Computed values

Crystal  Space group  System  Theory  Magnetic moment [μB per atom]
IrPdO<sub>4</sub>  Cmmm, No. 65  +0.75% biaxial strain in the (001) plane  MS2  0.20